First-principles data

tetragonal AgInSe₂ by r2SCAN -> mass per unit volume 5.629 g/cm^3, average nearest-neighbor distance 2.621 Å, cell length a 6.148 Å, lattice constant c 11.88 Å, average of the 4 shortest interatomic distances from the In site 2.610 Å [lab value: density 5.82 g/cm³ (chalcopyrite, 298 K), a = 6.102, c = 11.69 Å (chalcopyrite, 298 K)]